4H-carborundum, B-Ga pair (B_{C}–Ga_{Si}), 4H polytype, charge -1, spin 1/2, on the hexagonal site of Si and the quasi-cubic site of C, about Cs symmetry, nucleus: Si with 3 C at 1.89 to 1.90 Å and 1 B at 1.91 Å, 1.91 Å from the atom with the most spin, mean of 2 alike / r2SCAN on HSE06 geometries / net unpaired spin inside the atomic Voronoi polyhedron 0.015 electrons
monoclinic hafnium(IV) oxide, Ca-N pair (Ca_{Hf}–N_{O}), charge 0, spin 1/2, on the O site with 3 Hf at a mean 2.08 Å, about C1 symmetry, nucleus: Hf with 7 O at 2.07 to 2.24 Å and 1 N at 2.28 Å, 2.28 Å from the atom with the most spin / r2SCAN on HSE06 geometries / net unpaired spin inside the atomic Voronoi polyhedron -0.010 electrons
monoclinic ZrO2 in P21/c, Si on Zr's site next to Ta on Zr's site, charge 0, spin 1/2, about C1 symmetry, nucleus: Zr with 7 O at 2.04 to 2.28 Å, 3.47 Å from the atom with the most spin / PBEsol on HSE06 geometries (remark: this charge is never the stable one) / net unpaired spin inside the atomic Voronoi polyhedron 0.015 electrons
hafnium zirconate in Pc, N-Si pair (N_{O}–Si_{Hf}), polar orthorhombic phase, Hf and Zr in alternate (001) planes, charge +2, spin 1/2, on the O site with 2 Hf and 2 Zr at a mean 2.19 Å, about C1 symmetry, nucleus: Hf with 7 O at 2.09 to 2.24 Å, 3.5 Å from the atom with the most spin / DD-PBE0 on HSE06 geometries / net unpaired spin inside the atomic Voronoi polyhedron 0.002 electrons
diamond cubic elemental silicon, Au-Mn pair (Au_{Si}–Mn_{i}), charge -1, spin 5/2, about C3v symmetry, nucleus: Mn with 9 Si at 2.50 to 2.76 Å and 1 Au at 2.52 Å, part of the defect and with the most spin / PBEsol on HSE06 geometries (remark: not a gapped ground state in this method; sensitive to the k-mesh) / net unpaired spin inside the atomic Voronoi polyhedron 3.184 electrons